Sc4AlN5 (C2/m), (100) surface, 9.1 Å film by DFT-PBE -> work function φ 3.37 eV
Al3 Cu1 Pt1 (P-3m1, No. 164), Co at the Al position (next to 6 Al, 1 Cu and 4 Pt), 1 in every 18 substituted by DFT-PBE -> D(E) averaged from about 0.4 eV below to about 0.4 eV above E_F 0.291 states/eV per atom, spin polarisation of the electronic states near the Fermi level -31.53 %, M_tot per cell 1.884 μ_B, maximum local spin moment 1.622 μ_B
ordered Sn0.5Ge0.5 (P21/m, No. 11) by PET-OMAD-S (machine-learned potential) -> V/N 28.5 Å^3/atom
Cd1 Mg1 O4 Zn2 (Amm2, No. 38) by DFT-HSE06 -> theoretical smallest valence-to-conduction band gap at the same k-point 2.283 eV
In1 Ni1 Th1 (P-62m, No. 189), (10-10) facet, 12.5 Å thick film by DFT-PBEsol -> work function φ 3.18 eV
I1 P1 Zn2 (R3m, No. 160), 2D sheet, thickness 1 layer by HSE06@PBE (remark: doubtful) -> conduction band minimum below the vacuum level 2.91 eV
H4 Li4 Rh1 (I4/m, No. 87), (001) facet, 6.0 Å thick film by PET-MAD-S 1.6 (machine-learned potential) -> surface energy γ 0.66 J/m^2
O4 Sn1 Ti1 (Cmmm, No. 65) by DFT-PBE -> V/N 11.6 Å^3/atom